First-principles data

| formula | case | theory | remark | result |
|---|---|---|---|---|
| clean Ru(0001) | C atom (bonded to 2 H, N and C; one of 2 alike) of intact adsorbed SiMe3(NEt2), surface coverage 0.99 nm⁻² | r2SCAN ΔSCF on r2SCAN+rVV10 geometries | its lab check passed, but had no case like this | carbon 1s electron binding energy below the Fermi level after calibration against a single experimental peak 285.75 eV |
| α-cristobalite SiO2(101) slab with single (Q3) silanols at a coverage of 4.9 nm⁻² | C atom (in C7H12HfNO; bonded to H, 2 C and Hf; one of 5 alike) of the adsorbed product of the step O-Hf(C5H5)(NMe2)2* + H2O → O-Hf(C5H5)(NMe2)(OH)* + HNMe2 (earlier: HfCp(NMe2)3 binds at O-H and loses NMe2 as HNMe2), surface coverage 0.61 nm⁻² | PBEsol ΔSCF on r2SCAN+rVV10 geometries | its lab check passed, but had no case like this; the product may have lower forms | E_B(C 1s) (adsorbate-free surface E_vac = 0, calibrated to one experimental line) 290.31 eV |